LC-ωPBE gives a near-interface Si dangling bond backed by three C, SiO2 on the polar faces of 4H-SiC, model 3 (0.6 Å into the 4H-SiC from interface 1, the Si face, (0001), of 4H-SiC against SiO2, total charge 0, reaction: Si• + H2 → Si-H + H) (remark: one path at one site in one model; the released atom ends up bonded, not free; the reactants have a lower arrangement; the same calculation in HSE06 missed its lab check) a forward barrier of 0.65 eV and a reaction energy (final less initial state) of -2.09 eV.
HSE predicts that a Si dangling bond (backed by two Si and one O) near the interface of HfO2/SiO2 on Si(001) (0.6 Å into the Si from interface 1, the upper (001) face of Si against SiO2, total charge 0, reaction: Si-H + HF → Si-F + H2) (remark: one path at one site in one model; not checked against measurements) has a forward barrier of 0.79 eV, a reverse barrier of 2.67 eV and a reaction energy (final less initial state) of -1.88 eV.
r²SCAN gives regular network In-O bond near the interface of a-InGaZnO4 with an a-SiO2 overlayer (1.8 Å into the amorphous InGaZnO4 from interface 1, total charge 0, reaction: In-O + H2 → In-H + H-O) (remark: one path at one site in one model; not checked against measurements) a forward barrier of 0.26 eV, a reverse barrier of 0.06 eV and a reaction energy (final less initial state) of 0.20 eV.
r²SCAN predicts that a Si dangling bond (backed by three Si, a centre of the Pb family) near the interface of SiO2 on Si(001), model 2 (1.2 Å into the Si from interface 2, total charge 0, reaction: Si• + H2 → Si-H + H) (remark: one path at one site in one model; the released atom ends up bonded, not free; the same calculation in HSE06 missed its lab check) has a forward barrier of 0.44 eV, a reverse barrier of 0.55 eV and a reaction energy (final less initial state) of -0.11 eV.
HISS predicts that an O vacancy near the interface of amorphous Al2O3 on bixbyite In2O3(001) (2.5 Å into the bixbyite In2O3 from interface 2, total charge 0, reaction: the O vacancy + H2 → 2 H on its cations) (remark: one path at one site in one model; not checked against measurements) has a forward barrier of 0.32 eV, a reverse barrier of 1.62 eV and a reaction energy (final less initial state) of -1.30 eV.
LC-ωPBE gives an N dangling bond (backed by two Si) near the interface of nitrided SiO2 on Si0.75Ge0.25(110) strained to Si (0.3 Å into the amorphous SiO2 from interface 2, total charge 0, reaction: N• + H2 → N-H + H) (remark: one path at one site in one model; the released atom ends up bonded, not free; the reactants have a lower arrangement; not checked against measurements) a forward barrier of 0.52 eV and a reaction energy (final less initial state) of -1.18 eV.
HSE predicts that an O vacancy near the interface of amorphous Al2O3 on amorphous InGaZn4O7 (1.4 Å into the amorphous InGaZn4O7 from interface 2, total charge +1, reaction: H in the O vacancy → the vacancy + H on a nearby anion) (remark: one path at one site in one model; not checked against measurements) has a forward barrier of 1.74 eV.
RPBE gives O-vacancy defect near the interface of an amorphous HfO2 film on amorphous InGa3Zn2O8 (2.5 Å into the amorphous InGa3Zn2O8 from interface 1, total charge 0, reaction: the O vacancy + H2 → 2 H on its cations) (remark: one path at one site in one model; not checked against measurements) a forward barrier of 1.54 eV, a reverse barrier of 1.20 eV and a reaction energy (final less initial state) of 0.34 eV.
HSE gives a regular Si-N bond near the interface of Si3N4 on the polar faces of GaN (1.1 Å into the amorphous Si3N4 from interface 2, the N face, (000-1), of GaN against Si3N4, total charge 0, reaction: Si-N + H2 → Si-H + H-N) (remark: one path at one site in one model; the bonds that change differ from those named; not checked against measurements) a forward barrier of 2.35 eV, a reverse barrier of 2.36 eV and a reaction energy (final less initial state) of -0.01 eV.
LC-ωPBE gives an As dangling bond (backed by two Ga and one As) near the interface of Al2O3 on As-terminated GaAs(001) (1.2 Å into the GaAs from interface 1, the upper As-terminated (001) face of GaAs against Al2O3, total charge 0, reaction: As• + H2 → As-H + H) (remark: one path at one site in one model; the dangling bond's spin starts on another atom; a route with other bond changes is lower; the released atom ends up bonded, not free; not checked against measurements) a forward barrier of 0.76 eV and a reverse barrier of 0.90 eV.
LC-ωPBE predicts that a Si dangling bond back-bonded to three Si atoms near the Al2O3/Si(001) interface (0.9 Å into the Si from interface 1, the upper (001) face of Si against Al2O3, total charge 0, reaction: Si• + HF → Si-F + H) (remark: one path at one site in one model; the start was held apart, and is no minimum; the released atom ends up bonded, not free; more than one step, with one saddle converged; the path dips below its start; not checked against measurements) has a forward barrier of 0.86 eV.
r²SCAN gives a regular O atom near the interface of amorphous Al2O3 on ZnO(11-20) (1.7 Å into the amorphous Al2O3 from interface 1, total charge +1, reaction: O-H → H on another O, sought towards the channel's middle) (remark: one path at one site in one model; not checked against measurements) a forward barrier of 0.20 eV, a reverse barrier of 0.09 eV and a reaction energy (final less initial state) of 0.10 eV.
RPBE gives regular network Al-O bond near the interface of a-InGa3Zn2O8 with an a-Al2O3 overlayer (0.8 Å into the amorphous Al2O3 from interface 2, total charge 0, reaction: Al-O + H2 → Al-H + H-O) (remark: one path at one site in one model; not checked against measurements) a forward barrier of 0.25 eV, a reverse barrier of 0.07 eV and a reaction energy (final less initial state) of 0.18 eV.
HISS gives an N dangling bond (backed by two Ga and one Al) near the interface of Si3N4 on the polar faces of Al0.25Ga0.75N (1.0 Å into the Al0.25Ga0.75N from interface 2, the N face, (000-1), of Al0.25Ga0.75N against Si3N4, total charge 0, reaction: N-H + H′2 → N-H′ + HH′) (remark: one path at one site in one model; an end point may not be fully relaxed; more than one step, with one saddle converged; not checked against measurements) a forward barrier of 1.68 eV.
r²SCAN predicts that a regular Al-O bond near the interface of amorphous ZrO2 on amorphous Al2O3 (1.0 Å into the amorphous Al2O3 from interface 1, total charge 0, reaction: Al-O + H2 → Al-H + H-O) (remark: one path at one site in one model; not checked against measurements) has a forward barrier of 0.32 eV, a reverse barrier of 0.27 eV and a reaction energy (final less initial state) of 0.05 eV.
HSE gives an O vacancy near the interface of Al2O3 on As-terminated In0.5Ga0.5As(001) (1.0 Å into the amorphous Al2O3 from interface 1, the upper As-terminated (001) face of In0.5Ga0.5As against Al2O3, total charge +1, reaction: H in the O vacancy → the vacancy + H on a nearby anion) (remark: one path at one site in one model; more than one step, with one saddle converged; not checked against measurements) a forward barrier of 2.02 eV and a reverse barrier of 0.54 eV.